Simulation summary

compound & case & functional & remark & result \\
\hline
gaseous MoCl2(PMe3)⁻ & sextet, anion of: dichloro(trimethylphosphine)molybdenum & PBE0-D3(BJ)//ωB97X-D3(BJ) & a ground state's spin is unsure & electronic energy of the S = 3/2 state relative to the S = 5/2 state 0.03 eV \\
gaseous FeF2(CO)2⁺ & sextet, cation of: dicarbonyldifluoroiron & r2SCAN-D4//ωB97X-D3(BJ) & a ground state's spin is unsure & electronic energy of the S = 3/2 state relative to the S = 5/2 state -0.17 eV \\
gaseous Mo(CO)(PMe3)⁺ & sextet, cation of: carbonyl(trimethylphosphine)molybdenum & PBE0-D3(BJ)//ωB97X-D3(BJ) & - & electronic energy of the S = 3/2 state relative to the S = 5/2 state 0.15 eV \\
gaseous RuI4⁻ & sextet, anion of: ruthenium tetraiodide & PBE0-D3(BJ)//ωB97X-D3(BJ) & a ground state's spin is unsure & electronic energy of the S = 3/2 state relative to the S = 5/2 state 0.14 eV; electronic energy difference, doublet minus sextet 0.23 eV \\